Simulation summary

Task: estimate the r2SCAN meta-GGA result for a Ga substitutional on Si (Ga_Si) in zinc-blende SiGe (1 in every 16 substituted).
Answer: lattice constant a 5.551 Å, mean distance from the doped site to its 4 nearest neighbours 2.426 Å and change in volume per atom 0.386 %